Computed values

Calculations on the reaction RuO2H(g) → RuO2(g) + H(g) with CCSD(T)//ωB97X-D3(BJ) (remark: not checked against measurements; some of this molecule's thresholds have a large triples correction) yield a BDE at 0 K of 2.66 eV. With r2SCAN-D4//ωB97X-D3(BJ), we obtain for the gas-phase dissociation AlH2(OSiMe3) → AlH2 + OSiMe3 (remark: not checked against measurements) a BDE at 0 K of 5.51 eV. With PBE0-D3(BJ)//ωB97X-D3(BJ), we obtain for the gas-phase dissociation RuMeCl2 → RuMeCl + Cl (remark: not checked against measurements; a ground state's spin is unsure) a BDE at 0 K of 3.67 eV. Calculations on the gas-phase dissociation FeCl(CO)2 → FeCl(CO) + CO with CCSD(T)//ωB97X-D3(BJ) (remark: not checked against measurements; a ground state's spin is unsure) yield a BDE at 0 K of 0.72 eV.